Calculated properties

Within PBEsol, a tin substitutional on zirconium (SnZr) (next to 3 C) in Zr3AlCN in #164 (1/18 substitution) is found to have a ΔE_sub of 3.26 eV.
Within PBEsol, Zr substituting for Ti (7-fold site) in Ti2PdNiSi4 in Pm (1 in 8) is found to have a ΔE_sub of -0.31 eV.